With sX-LDA, we obtain for ZrB₁₂ (001) (space group Fm3̄m, cubic) (11.0 Å thick) a work function of 5.40 eV.